Simulation summary

| Formula | Symmetry | Method | Formation energy [eV per atom] |
|---|---|---|---|
| Ac2GaAlO6 | Fm-3m | DFT (PBEsol) | -3.07 |